First-principles data

Crystal; Symmetry; Case; Functional; Remark; Result
Hf3ZrRu4; Pmmm; neutral Hf vacancy (site 2 of 2), 32-atom cell, from the pure elements; PET-MAD-S 1.6 (machine-learned potential); -; formation energy 3.9 eV
CdI2-type SiS₂; -; Fe substitutional on Si, 1 out of 9; vdW-DF-cx; -; calculated gap between filled and empty levels 0.000 eV
ilmenite-type VCuO₃; R-3; -; mBJ; -; mean electron effective mass 1.84 electron masses
BiCuYb; P6₃mc; -; MACE-MPA-0 (machine-learned potential); -; formation energy -0.6 eV per atom
GaIrFeHf (110) surface; F-43m; 6.5 Å thick film; r2SCAN; -; "mean distance to the nearest neighbour 2.602 Å; distance between the film's outermost nuclei 4.596 Å; shortest distance between two atoms 2.578 Å"
AlGa₄AsSb₄; R3m; Cd substitutional on Al, 1 out of 4; r2SCAN; -; density of states within about 0.4 eV of the Fermi level 0.129 states/eV per atom
LaCu3Ge2; P63/mmc; Ga substituting for Ge, 1 in 12; r²SCAN+D3(BJ)-ATM; -; substitution energy 0.1 eV
ordered MoSe₀.₅Te₁.₅; C2/m; -; rev-vdW-DF2; -; hole mass (harmonic mean over directions) 2.603 m_e
La3Cr2N6; I4/mmm; (101) surface, 11.2 Å film; HSE06; -; "density of states within about 0.2 eV of the Fermi level 0.102 states/eV per atom; spin polarisation near the Fermi level 96.72 %"
FeRh2Al8; Immm; (001) surface, 16.0 Å film; r2SCAN; not the ground state; "density of states within about 0.2 eV of the Fermi level 0.269 states/eV per atom; spin polarisation near the Fermi level 28.23 %; largest spin moment on one atom 1.692 μB"
GaAgCa₂Se₄; I-42m; -; PET-OMat-S (machine-learned potential); -; bulk modulus 38 GPa
Sr3Bi2; P-3m1; (11-20) surface, 14.1 Å film; SCAN+rVV10; -; electron affinity 3.1 eV
Cu₂SrBaGe₆; Amm2; -; MACE-MPA-0 (machine-learned potential); -; "shear modulus (Hill average) 20.49 GPa; Young's modulus (Hill average) 54.53 GPa; highest zone-centre vibration of the computed cell 181.0 cm⁻¹; energy of mixing from SrCuGe3 and BaCuGe3 in the I4mm structure 0.693 meV/atom; Poisson's ratio (Hill average) 0.331; longitudinal speed of sound in a polycrystal 3.643 km/s"
Ga₂IrCr; Fm-3m; -; PBEsol+DMFT; -; "largest lasting moment of a d shell in the paramagnet 3.186 μB; largest instantaneous moment of a d shell 3.482 μB"
GaSF; Pnnm; 2D sheet, layer count 4; r²SCAN+D3(BJ); -; calculated band gap 3.9 eV
NiYb₂BaO₅ (100) surface; Immm; 3.7 Å thick film; optPBE-vdW; 4f levels left out; ionization potential 3.9 eV
Zn₂HgS₃; -; film, in (11-20) orientation,, slab thickness of about 8 Å, surface indexed in the ordered cell; LDA; -; ionization potential 6.2 eV
YPdGa; Pnma; (001) surface, 15.0 Å film; PBEsol; -; calculated band gap 0.0 eV
Ta₅Ba₂O₉; P4/mmm; N substitutional on O (site 1 of 4), 1 out of 18; LDA; -; density of states within about 0.4 eV of the Fermi level 0.182 states/eV per atom
antifluorite Na₂Se; -; S substitutional on Se, 1 out of 8; SCAN; -; "calculated widest gap near the Fermi level 2.649 eV; calculated gap between filled and empty levels 2.649 eV"
ZrMoZn4; F-43m; neutral Zr-on-Zn antisite, 24-atom cell; r2SCAN; doubtful: the average over energy may be far from the value at the Fermi level itself, and can even change the other way; density of states within about 0.4 eV of the Fermi level 0.533 states/eV per atom
In₂S₅; C2/m; -; LDA; doubtful; hole mass (harmonic mean over directions) 1.585 m_e
Ag2CrGaF8; Cmmm; -; PBEsol; -; "calculated widest gap near the Fermi level 1.241 eV; calculated gap between filled and empty levels 1.241 eV"
Hf₅S₂Se₆Te₂; P3m1; As substitutional on Te (site 1 of 2), 1 out of 6; MS-PBEl; doubtful: it includes the strain energy of another functional's geometry; substitution energy 1.0 eV